Computed values

| Compound | System | Functional | Remark | Shortest bond from adsorbate N to surface W [Å] |
|---|---|---|---|---|
| atomic N adsorbed on W(110), with half a layer of O in threefold hollows (2×1) | adsorbate density 0.88 nm^-2 | vdW-DF2 | a bond of the surface opens | 1.98 |